{"compound": "reaction Cu(hfac)(vtms)(g) + 1/2 AlH3(N(CH3)3)(g) → Cu(s) + 1/2 AlH2(hfac)(g) + 1/2 Hhfac(g) + vtms(g) + 1/2 N(CH3)3(g)", "system": "Hhfac: hexafluoroacetylacetone (enol), hfac: hexafluoroacetylacetonate, vtms: vinyltrimethylsilane, SiC5H12", "method": "RPBE//rev-vdW-DF2", "remark": "this method missed its lab check, putting depositions too far uphill", "ZPE-uncorrected reaction energy (electronic energies only) [eV]": -0.63, "thermodynamic driving force as ΔG of reaction at 200 °C, each gas at 1 bar [eV]": -1.49, "thermodynamic driving force as ΔG of reaction at 300 °C, each gas at 1 bar [eV]": -1.66, "thermodynamic driving force as ΔG of reaction at 400 °C, each gas at 1 bar [eV]": -1.83}
{"compound": "SiC", "space_group": "F-43m, cubic", "system": "compressive loading in the [110] direction, uniaxial stress state", "method": "HSE06 on r²SCAN geometries", "remark": "past the first instability in r2SCAN; on a coarse k-mesh that may miss the band edges", "band gap at the r2SCAN maximum stress [eV]": 0.00}
{"compound": "MoI4* + SiI3* → MoI3* + SiI4* on the Si-terminated hexagonal MoSi2(10-11) surface", "method": "r²SCAN+rVV10//rev-vdW-DF2", "remark": "the same calculation in rev-vdW-DF2 missed its lab check; the surface itself rearranges; an adsorbate has partly split", "E_TS − E_IS, with the reactants adsorbed separately as the initial state [eV]": 2.09}
{"compound": "α-cristobalite SiO2(101) with 4.9 single Si-OH groups per nm²", "system": "etch step (*O)3Si(OH) + HF(g) + H2O(g) → (*O)3SiF + H2O(g) + H2O(g) (HF replacing OH, with H2O as the proton's relay), 1.63 nm² slab cell", "method": "transition-state theory on rev-vdW-DF2//r²SCAN+rVV10", "remark": "r2SCAN+rVV10 missed its lab check on barriers; a lower path may exist", "log10 of the surface reaction rate constant in s⁻¹ at 25 °C, from the adsorbed state": -7.6, "log10 of the surface reaction rate constant in s⁻¹ at 250 °C, from the adsorbed state": 1.8, "log10 of the surface reaction rate constant in s⁻¹ at 600 °C, from the adsorbed state": 6.9}
{"compound": "fluorinated α-Al2O3(0001), with 10.2 F per nm²", "system": "reaction Al(dmae)2* + F* + Hdmae(g) → Al(dmae)3* + HF(g) (dmae = 2-dimethylaminoethoxide) at a top Al atom (originally bonded to 3 F and 3 O), in a rebuilt form of the surface, 1.37 nm² cell", "method": "rev-vdW-DF2//r²SCAN+rVV10", "remark": "not checked against measurements; the surface has many rebuilt forms, and lower ones may exist", "reaction energy ΔE for taking up the ligand [eV]": -0.04}
{"compound": "exchange reaction WO2Cl2(g) + BBr3(g) → WO2BrCl(g) + BBr2Cl(g)", "method": "PW6B95-D3(BJ)//ωB97X-D3(BJ)", "remark": "not checked against measurements", "enthalpy change at 298 K from the separated reactants to the singlet activated complex of step 1 of 2 [kJ/mol]": 29.7}
{"compound": "Hf on Zr's site in amorphous ZrB2", "system": "mean over sites", "method": "RPBE on r²SCAN geometries", "remark": "not checked against measurements; a learned potential made the glass", "ΔE_sub, reference: bulk Hf, bulk Zr [eV]": 0.11}
{"compound": "beta-Si3N4", "system": "Hf incorporated on the Si sublattice paired with C incorporated on the Si sublattice, charge 0, atom: N with 1 C at 1.35 Å, 1 Si at 1.72 Å and 1 Hf at 2.04 Å, 1.3 Å from the defect", "method": "PBEsol ΔSCF on r²SCAN geometries", "remark": "such values missed their lab check", "nitrogen 1s core-electron binding energy minus its value at the same site in the defect-free lattice [eV]": 0.21, "N 1s core-level shift with respect to the site-averaged pristine bulk value [eV]": -0.08}
{"compound": "Ge(100)-2×1 with the dangling bond of every dimer atom saturated by one Cl", "system": "etch step (*Ge)2GeCl2 + H2O(g) → (*Ge)GeCl2(OH) + *GeH (H2O breaking the Ge-Ge back bond; once the site has reacted with 1 Cl2), A_cell = 1.28 nm²", "method": "HSE06-D3(BJ)//r²SCAN+rVV10 with a ωB97M-V cluster correction", "remark": "not checked against measurements; includes the strain of a crowded layer", "E_ads of the reactant (negative if bound) [eV]": -0.39, "energy change on forming the product from the separated reactants [eV]": -0.57}
{"compound": "polar orthorhombic (Pca21) HfO2 with Si on 3.12% of the cation sites and Ti on 3.12% of the cation sites", "system": "stress-free, one quasi-random Hf30SiTiO64 cell, uniform polarization reversal with the polar and spacer layers swapping roles", "method": "r²SCAN+rVV10", "remark": "this method missed its lab check; real films switch at far lower fields", "forward intrinsic coercive field (maximum-slope estimate from the switching path) [MV/cm]": 11.5, "intrinsic E_c from the steepest slope of the path (backward) [MV/cm]": 10.3}
{"compound": "CuI", "space_group": "F-43m", "system": "in shear on (111) along [11-2], other stresses relaxed", "method": "RPBE", "shear force per unit deformed area at 37.6% shear strain [GPa]": 1.98}
{"compound": "monoclinic HfO2", "space_group": "P21/c", "system": "C on O's site next to S on O's site, in its lowest form at each charge", "method": "HSE06", "remark": "the supercell may bias an open shell's anisotropy; its two charges lie on unlike sites or axes; not checked against measurements", "thermodynamic transition level ε(+1/0) relative to the valence band maximum at a hydrostatic volumetric strain of -1.5% [eV]": 3.065, "thermodynamic transition level ε(+1/0) relative to the valence band maximum at a hydrostatic volumetric strain of +1.5% [eV]": 3.048, "defect level E(+1/0) − E_v, (001) biaxial strain of -2% [eV]": 3.071, "defect level E(+1/0) − E_v, (001) biaxial strain of +2% [eV]": 3.092, "CTL (+1/0) referenced to the valence band edge at -1% strain, uniaxial loading along [100] [eV]": 3.025, "CTL (+1/0) referenced to the valence band edge at +1% strain, uniaxial loading along [100] [eV]": 3.084}